Li7TaO6 (No. 146), uniaxial strain ∥ [0001]: +4.5% by LDA -> avg. transverse strain ε_T -1.195 %
MgTaNbO6 (No. 102), biaxial ε_∥ = +1.5%, (001) plane by PBEsol (remark: without LO-TO splitting) -> maximum zone-center phonon frequency (no LO-TO splitting) 845 1/cm
CSi2 (Imm2) by PET-MAD-S 1.6 (machine-learned potential) -> lowest optical-branch frequency at the BZ center (negative for an imaginary mode) 229.8 1/cm
Ti8CN7 (No. 65), (001) plane strained biaxially by +3%, remaining dimensions unchanged by rSCAN -> calculated band gap E_g 0.00 eV
GeSi5C6 (No. 156) by r2SCAN -> average volume per atom 10.6 Å^3/atom
CdCl2 (R-3m) by LDA -> formation energy per atom -1.49 eV atom⁻¹ [experiment: formation enthalpy = -391.5 kJ/mol (298 K)]
Sn3GeTe4 (No. 160), uniaxial strain ∥ [11-20]: -3.6% by PET-MAD-S 1.6 (machine-learned potential) -> average volume per atom 31.9 Å^3/atom
BaSrAs (No. 44) by MACE-MPA-0 (machine-learned potential) -> average volume per atom 36.2 Å^3/atom